DFT results

Compound, Symmetry, Functional, Result
Hf2TaC3, Pnma, r2SCAN meta-GGA, Ta-site Vzz 6.21 ×10²¹ V/m²; EFG asymmetry (Ta) 0.89; magnitude of e²qQ/h at the Ta site 476 MHz; Ta NQR frequency ν_NQR (highest line) 93.3 MHz
YBiPdSe3, Cmcm, r2SCAN+rVV10, Y-site Vzz -3.10 ×10²¹ V/m²; EFG asymmetry (Y) 0.84; Bi-site Vzz 54.7 ×10²¹ V/m²; EFG asymmetry (Bi) 0.98; magnitude of e²qQ/h at the Bi site 558 MHz; Bi NQR frequency ν_NQR (highest line) 85.4 MHz